At the DD-PBE0 on HSE06 geometries level, the H interstitial complexed with a N-on-B antisite in h-BN (P6_3/mmc, no. 194) (at the measured lattice, charge 0, spin 1/2, about Cs symmetry, nucleus: N with 2 N at 1.40 Å, part of the defect and with the most spin) shows an isotropic ¹⁴N hyperfine coupling a of 42.6 MHz, an axial ¹⁴N hyperfine coupling b (A∥ = a + 2b) of 40.4 MHz, a quadrupole coupling eQVzz/h of ¹⁴N of 4.60 MHz and a net spin on the atom (in its Voronoi cell) of 0.664 electrons.

At the r2SCAN on HSE06 geometries level, a vacant N site complexed with a Zr-for-Al substitution in wurtzite AlN (P6_3mc, no. 186) (charge 0, spin 1, about Cs symmetry, nucleus: N with 4 Al at 1.87 to 1.91 Å, 3.56 Å from the atom with the most spin, mean of 2 alike) (remark: in a test radical the isotropic part was over 25% off the all-electron value) shows an isotropic ¹⁴N hyperfine coupling a of 10.0 MHz and an axial ¹⁴N hyperfine coupling b (A∥ = a + 2b) of 1.46 MHz.

According to hybrid DFT (HSE06), Bi on Si's site in β-Si3N4 (P63/m) (charge -2, spin 1/2, about Cs symmetry, nucleus: N with 3 Si at 1.73 to 1.77 Å, 3.06 Å from the atom with the most spin, mean of 2 alike) has an isotropic ¹⁴N hyperfine coupling a of 6.26 MHz, an axial ¹⁴N hyperfine coupling b (A∥ = a + 2b) of 1.21 MHz, a quadrupole coupling eQVzz/h of ¹⁴N of -2.27 MHz, a field-gradient asymmetry η of 0.19, a net spin on the atom (in its Voronoi cell) of 0.037 electrons and a net s spin on the atom (in its PAW sphere) of 0.002 electrons.

At the DD-PBE0 on HSE06 geometries level, a N-for-O substitution complexed with a N-for-O substitution in ordered Hf0.5Zr0.5O2 (Pc, no. 7) (polar orthorhombic phase, Hf and Zr in alternate (001) planes, charge +3, spin 1/2, on the O site with 2 Hf and 1 Zr at a mean 2.11 Å and the O site with 2 Hf and 2 Zr at a mean 2.19 Å, about C1 symmetry, nucleus: N with 1 N at 1.17 Å, 2 Hf at 2.26 to 2.70 Å and 1 Zr at 2.42 Å, part of the defect and with the most spin) shows an isotropic ¹⁴N hyperfine coupling a of 7.91 MHz, an axial ¹⁴N hyperfine coupling b (A∥ = a + 2b) of 24.7 MHz, a quadrupole coupling eQVzz/h of ¹⁴N of 3.61 MHz and a net spin on the atom (in its Voronoi cell) of 0.457 electrons.